ferroelectric orthorhombic HfO2(110) with a Lu2O3(110) overlayer by r2SCAN+rVV10 -> work of separation 3.48 J/m², shortest distance across 2.08 Å, interface dipole -0.950 eV
Ti5Si3(10-10) with a ZrGe2(001) overlayer by r2SCAN+rVV10 -> work of separation 3.68 J/m², shortest distance across 2.61 Å, contact potential 0.582 eV